Computed values

Calculations on monoclinic WMoS2Se2 (#10) with vdW-DF2 (remark: doubtful) yield an electron effective mass of 0.70 m_0.

Calculations on the trigonal CaMg5As4 (11-20) surface (#164) (t_film = 6.4 Å) with PBEsol+D3(BJ) (remark: doubtful: it includes the strain energy of another functional's geometry) yield a γ_surf of 1.2 J/m2.

Calculations on a neutral Nb vacancy in orthorhombic Nb2NiSi2 (#71) (35 atoms per supercell) with PBEsol yield an average DOS within approximately ±0.4 eV of the Fermi level of 0.433 states/eV per atom.

Calculations on a two-dimensional (2D) nanosheet of monoclinic ordered Hf0.5Ti0.5Se2 (#12) (2-layer slab) with r²SCAN+D3(BJ) yield an ionization potential (IP) of 5.6 eV.

Calculations on a neutral Ag vacancy in orthorhombic AgCuIn2Bi2 (#22) (relative to the pure elements, supercell of 36 atoms) with BEEF-vdW (remark: doubtful: it includes the strain energy of another functional's geometry) yield a formation energy E_f of -0.2 eV.

With rMS-RPBEl, we obtain for the monoclinic VMo4 (010) surface (#12) (t_film = 4.4 Å) a calculated Eg of 0.0 eV.

Calculations on a Tl-on-Cd substitution (next to 4 Se) in monoclinic Cd2Zn2Se3Te (#6) (12.5% Tl doping) with r2SCAN yield a total magnetization of the cell of 0.926 μB and a maximum spin magnetic moment on a single atom of 0.178 μB.

With r²SCAN+rVV10, we obtain for the cubic Cs2KCrBr6 (110) surface (#225) (t_film = 15.7 Å) an ionization potential (IP) of 6.1 eV.

With PBEsol, we obtain for a neutral Ca vacancy in tetragonal Ca2PdNi3As4 (#115) (30 atoms per supercell) an average DOS within approximately ±0.4 eV of the Fermi level of 0.593 states/eV per atom.

Calculations on tetragonal MgCe2Ni2 (#127) with r2SCAN yield an average DOS within approximately ±0.2 eV of the Fermi level of 1.637 states/eV per atom.

With PBEsol, we obtain for a neutral Te self-interstitial in monoclinic Ag3Te (#12) (32 atoms per supercell) an average DOS within approximately ±0.4 eV of the Fermi level of 0.279 states/eV per atom.

Calculations on a neutral Nb-on-Ge antisite (next to 8 Nb and 2 Ta) in monoclinic TaNb4Ge3 (#15) (32 atoms per supercell) with r2SCAN yield an average DOS within approximately ±0.4 eV of the Fermi level of 0.563 states/eV per atom.

Calculations on tetragonal SrWO4 (#141) with LDA yield a calculated Eg of 4.5 eV.

With MS0, we obtain for a neutral I vacancy (next to 3 K and 3 Rb) in trigonal RbK2I3 (#164) (relative to the pure elements, supercell of 24 atoms) (remark: doubtful: it includes the strain energy of another functional's geometry) a formation energy E_f of 3.8 eV.

With LDA, we obtain for an Al-on-Sn substitution in rhombohedral ordered Sn0.25Ge0.75 (#166) (site fraction 1/8) a ΔE_sub of 0.0 eV.

With HSE06+D3, we obtain for monoclinic RhSeI (#11) a lattice parameter b of 3.702 angstrom, a c-axis length of 6.644 angstrom, a ρ of 6.638 g/cc, a mean distance to the closest neighbouring atom of 2.514 angstrom, an interaxial angle β in the conventional cell of 94.42 ° and an average interlayer spacing of 6.281 angstrom.

With r2SCAN, we obtain for orthorhombic MgLu3Rh3Zn2 (#38) a formation energy of -0.7 eV atom⁻¹.

With r2SCAN, we obtain for a Sn-on-Zn substitution (site 1 of 5) in hexagonal CuZn15 (#187) (site fraction 1/45) (remark: doubtful) a ΔE_sub of 1.5 eV.

Calculations on a neutral Pd-on-Ge antisite (next to 6 Nb and 3 Pd) in NbPdGe (P-62m) (27-atom cell) with HSE06 yield an average DOS within approximately ±0.4 eV of the Fermi level of 0.495 states/eV per atom.

Calculations on a neutral Si vacancy (site 3 of 7) in rhombohedral GeSi11 (#146) (48-atom supercell, Si-rich conditions) with mBEEF (remark: doubtful: it includes the strain energy of another functional's geometry) yield a formation energy E_f of 4.4 eV.

Calculations on rhombohedral Pb8SSe3Te4 (#166) with LDA yield a calculated widest gap in the density of states around EF of 0.219 eV and a calculated energy of the lowest unoccupied state relative to the highest occupied state of 0.219 eV.

With LDA, we obtain for the tetragonal Pt5Cu4 (100) surface (#139) (t_film = 4.0 Å) a workfunction of 5.2 eV.

With rVV10, we obtain for a sheet of PtTeSe4 (P-1) (1 layer) (remark: doubtful) an electron effective mass of 0.51 m_0.

With r2SCAN, we obtain for the trigonal PdNi2 (10-10) surface (#164) (t_film = 6.7 Å) an average DOS within approximately ±0.2 eV of the Fermi level of 0.885 states/eV per atom, a spin polarization around the Fermi energy of -63.20 % and a maximum spin magnetic moment on a single atom of 1.122 μB.

Calculations on the hexagonal Zr2PtPdGa2 (11-20) surface (#187) (t_film = 11.2 Å) with optPBE-vdW (remark: doubtful: it includes the strain energy of another functional's geometry) yield a γ_surf of 1.7 J/m2.

Calculations on a neutral Mn-on-Al antisite in rhombohedral V3Mn2Al2 (#166) (relative to the pure elements, supercell of 28 atoms) with r²SCAN+rVV10 (remark: doubtful: the cells may be in different spin or electronic states, so their differences needn't come from the stated change) yield a formation energy E_f of 0.6 eV.

With r2SCAN, we obtain for a Cu-on-Mg substitution (site 1 of 3) in monoclinic K2Mg3SiP4 (#5) (site fraction 1/9) an a-axis length of 5.810 angstrom, a lattice parameter b of 13.83 angstrom, a c-axis length of 5.915 angstrom, an avg. dopant–NN distance (4 neighbors) of 2.409 angstrom and a change in cell volume per atom of -2.054 %.

With PET-MAD-S 1.6 (machine-learned potential), we obtain for the orthorhombic ScGaAl (010) surface (#62) (t_film = 8.1 Å) a γ_surf of 1.5 J/m2.

Calculations on Cl substituting for S in lautite (CuAsS) (Pnma) (1 in 8) with r2SCAN yield an a-axis length of 11.50 angstrom, a lattice parameter b of 3.741 angstrom, a c-axis length of 5.472 angstrom, an avg. dopant–NN distance (4 neighbors) of 2.545 angstrom and a change in cell volume per atom of 1.798 %.

Calculations on a Te-on-At substitution (site 3 of 3) in monoclinic TaAt4 (#12) (site fraction 1/24) with r²SCAN+D3(BJ) yield an a-axis length of 13.80 angstrom, a lattice parameter b of 7.768 angstrom, a c-axis length of 9.683 angstrom, an average distance from the impurity site to its closest neighbour of 2.585 angstrom and a change in cell volume per atom of -0.621 %.

With LDA, we obtain for the tetragonal YGe (001) surface (#141) (t_film = 16.0 Å) (remark: doubtful: it includes the strain energy of another functional's geometry) a γ_surf of 1.1 J/m2.

Calculations on a neutral Se vacancy (site 1 of 3) in monoclinic Cd3ZnSSe3 (#6) (relative to the pure elements, supercell of 32 atoms) with r²SCAN+D3(BJ) yield a formation energy E_f of 2.5 eV.